DFT results

Ag6Al (I4/mmm), (101) surface, 8.7 Å film; vdW-DF3-opt2 (remark: doubtful); average DOS within approximately ±0.2 eV of the Fermi level 0.316 states/eV per atom
Ir5Rh (Amm2), Ag substituting for Rh, 1 in 6; GGA-PBEsol; average DOS within approximately ±0.4 eV of the Fermi level 1.223 states/eV per atom